{"formula": "AsRh6Sb3Sr", "sg": "P-6m2", "case": "Pt dopant on a Rh site (Pt_Rh) (11-fold site), site fraction 1/18", "xc": "LDA", "density of states within about 0.4 eV of the Fermi level [states/eV per atom]": 0.482}